1. InGaZnO4 in P2/m, complex of a vacant zinc site and a hydrogen interstitial, cation-ordered structure, total magnetic moment 1 μB for q = 0 and 0 μB for q = -1: DD-r2SCAN + one-dimensional multiphonon theory with HSE06 coupling (remark: one charge is never the lowest (negative U); from an extrapolated curve; other routes probably dominate; near or past the s-wave limit, so it only shows fast capture; such values missed their lab check badly, and real capture can be far faster) direct multiphonon-emission cross section for valence-band hole capture at room temperature, q = -1 1.4e-13 cm²
2. a-In–Ga–Zn–O with cation ratio In:Ga:Zn = 5:1:3, O atom (neighbours Ga at 1.97 Å (which has 6 O), In at 2.10 Å (6 O), In at 2.11 Å (6 O), In at 2.40 Å (5 O)), non-defective cell, melt-quench realization 4: HSE06 ΔSCF on r2SCAN geometries (remark: not checked against measurements; a learned potential made the glass) EB(O 1s) − ⟨EB(O 1s, defect-free film)⟩ -0.20 eV